Compound, Symmetry, Case, experimental value, Theory, Intrinsic resistivity at 300 K [micro-ohm cm]
Mg3Rh2PdIn3, P-62m, -, -, r2SCAN, 17.3
CaRhGe3, I4mm, -, -, r2SCAN, 31.8
TaPt2, Cmcm, -, -, PBEsol, 22.5
AgCuAl2, No. 160, -, -, r2SCAN, 9.6
SrMgPd2Ga, No. 119, -, -, r2SCAN, 12.6
AgCuGa, No. 9, -, -, PBEsol, 9.6
IrO2, No. 136, -2% uniaxial strain along [110], "unstrained IrO2 (rutile, P42/mnm): resistivity = 35 μΩ cm (bulk)", PBEsol, 7.7
HfVW, No. 156, on the lattice of TiVW, -, r2SCAN, 25.6